DFT results

[r²SCAN] baddeleyite-type HfO2, pair made of Al at the Hf position and interstitial H (Al_Hf–H_i), charge state 0 (remark: such values missed their lab check): initial-state ΔBE(O 1s) vs. defect-free crystal (single atom at r = 2.9 Å from defect center) = -0.02 eV, initial-state ΔBE(O 1s) vs. defect-free crystal (single atom at r = 3.1 Å from defect center) = 0.04 eV, initial-state O 1s BE shift vs. pristine bulk (one atom at 3.2 Å from the defect center, lower-valued of 2 distinct environments there) = 0.00 eV, initial-state O 1s core-level binding energy shift relative to the pristine crystal for an atom 3.2 Å from the defect center (higher value of 2 inequivalent site types at that distance) = 0.08 eV, initial-state ΔBE(O 1s) vs. defect-free crystal (single atom at r = 3.5 Å from defect center) = 0.09 eV, initial-state ΔBE(O 1s) vs. defect-free crystal (single atom at r = 5.8 Å from defect center) = -0.18 eV
[r²SCAN] ordered Hf0.5Zr0.5O2 (Pc), Pt at the Hf position (Pt_Hf), polar orthorhombic phase, alternating Hf/Zr (001) layers, charge state 0 (remark: such values missed their lab check): initial-state chemical shift of the oxygen 1s binding energy, referenced to the perfect host, for the atom with the 3rd highest value among 3 distinct kinds located 2.0 Å from the centre of the defect = 0.72 eV, initial-state ΔEB(O 1s) w.r.t. perfect crystal (one atom at r = 2.0 Å from defect center, 2nd highest value of 3 site types at this r) = 0.81 eV, O 1s binding energy shift from the defect-free crystal in the initial-state approximation, for one atom 2.0 Å from the defect centre (highest value of 3 site types at this distance) = 0.91 eV, initial-state O 1s BE shift vs. pristine bulk (one atom at 2.1 Å from the defect center, lower-valued of 2 distinct environments there) = 0.33 eV, O 1s BE(defective) − BE(pristine), initial state only, 2-atom mean for the higher-valued of 2 kinds of site at 2.1 Å from the defect centre = 0.41 eV, initial-state ΔBE(O 1s) vs. defect-free crystal (single atom at r = 2.9 Å from defect center) = -0.59 eV
[r²SCAN] α-quartz SiO2, pair made of Al at the Si position and interstitial H (Al_Si–H_i), charge state 0 (remark: such values missed their lab check): initial-state ΔBE(O 1s) vs. defect-free crystal (single atom at r = 0.9 Å from defect center) = 1.79 eV, initial-state ΔBE(O 1s) vs. defect-free crystal (single atom at r = 1.8 Å from defect center) = -1.03 eV, initial-state ΔBE(O 1s) vs. defect-free crystal (single atom at r = 2.4 Å from defect center) = -1.06 eV, initial-state ΔBE(Si 2p) vs. defect-free crystal (single atom at r = 2.5 Å from defect center) = 0.63 eV, initial-state ΔBE(O 1s) vs. defect-free crystal (single atom at r = 2.6 Å from defect center) = -1.00 eV, initial-state ΔBE(O 1s) vs. defect-free crystal (single atom at r = 3.0 Å from defect center) = 0.50 eV